{"compound": "Ru (0001), bare", "system": "tris(tert-butoxy)(hydroxy)silane adsorbed on a full inhibitor layer of butanethiol (bound by BuSH → C4H9S* + ½ H2; 5.7 per nm²), less one molecule per cell,, 1.57 nm² supercell, gas pressure 10 Pa", "method": "transition-state theory on rev-vdW-DF2//r2SCAN+rVV10", "remark": "not checked against measurements; with estimated vibrations", "log10 of the equilibrium fractional coverage by the intact molecule, ignoring reactions (250 °C)": -10.3}
{"compound": "amorphous HfO2 with 6.7 OH/nm²", "system": "(cyclopentadienyl)indium adsorbed on a full inhibitor layer of (dimethylamino)trimethylsilane (bound by SiMe3(NMe2) + H* → SiC3H9* + C2H7N; 2.5 per nm²), less one molecule per cell,, 1.19 nm² supercell, gas pressure 10 Pa", "method": "transition-state theory on HSE06-D3(BJ)//r2SCAN+rVV10", "remark": "not checked against measurements; one patch of a glass that a learned potential made; with estimated vibrations", "log10 of the equilibrium fractional coverage by the intact molecule, ignoring reactions (250 °C)": -4.1}
{"compound": "amorphous SiO2 with 4.1 OH per nm²", "system": "HfCl4 adsorbed on a full inhibitor layer of (dimethylamino)dimethyl(3,3,3-trifluoropropyl)silane (bound by SiMe2(C2H4CF3)(NMe2) + H* → SiC5H10F3* + C2H7N; 2.1 per nm²), less one molecule per cell,, 1.45 nm² cell, gas at 10 Pa", "method": "transition-state theory on rev-vdW-DF2//r2SCAN+rVV10", "remark": "not checked against measurements; one patch of a glass that a learned potential made; the slab has a lower form; with estimated vibrations", "log10 of the equilibrium fractional coverage by the intact molecule, ignoring reactions (250 °C)": -6.7}
{"compound": "bare TiN(100) surface", "system": "bis(ethylcyclopentadienyl)ruthenium adsorbed on a full inhibitor layer of diethyl sulfide (bound by Et2S → C2H5S* + C2H5*; 2.2 per nm²), 1.78 nm² supercell, gas pressure 10 Pa", "method": "transition-state theory on optB88-vdW//r2SCAN+rVV10", "remark": "not checked against measurements; with estimated vibrations", "log10 of the equilibrium fractional coverage by the intact molecule, ignoring reactions (250 °C)": -4.8}
{"compound": "Cu (111), bare", "system": "bis(N,N'-diisopropylacetamidinato)manganese adsorbed, 1.48 nm² supercell, gas pressure 10 Pa", "method": "transition-state theory on optB88-vdW//r2SCAN+rVV10", "remark": "not checked against measurements; crowded by its periodic images; the adsorbed molecule has a nearly broken bond", "log10 of the equilibrium fractional coverage by the intact molecule, ignoring reactions (250 °C)": 0.0}
{"compound": "W (110), bare", "system": "methoxo(methyl)bis(methylcyclopentadienyl)hafnium adsorbed on a full inhibitor layer of aniline (bound by aniline → C6H6N* + ½ H2; 2.7 per nm²), less one molecule per cell,, 1.48 nm² supercell, gas pressure 10 Pa", "method": "transition-state theory on rev-vdW-DF2//r2SCAN+rVV10", "remark": "not checked against measurements; with estimated vibrations", "log10 of the equilibrium fractional coverage by the intact molecule, ignoring reactions (250 °C)": -6.0}
{"compound": "Si(110), with one H on each top Si atom", "system": "bis(cyclopentadienyl)ruthenium adsorbed, 1.25 nm² cell, gas at 10 Pa", "method": "transition-state theory on HSE06-D3(BJ)//r2SCAN+rVV10", "remark": "not checked against measurements", "log10 of the equilibrium fractional coverage by the intact molecule, ignoring reactions (250 °C)": -7.9}
{"compound": "bare Mo(110)", "system": "H2 adsorbed on a full inhibitor layer of (diethylamino)trimethylsilane (bound by SiMe3(NEt2) → C4H10N* + SiC3H9*; 1.3 per nm²), 1.54 nm² cell, gas at 10 Pa", "method": "transition-state theory on rev-vdW-DF2//r2SCAN+rVV10", "remark": "r2SCAN+rVV10 missed its lab check on layers' densities and losses", "log10 of the equilibrium fractional coverage by the intact molecule, ignoring reactions (250 °C)": -9.5}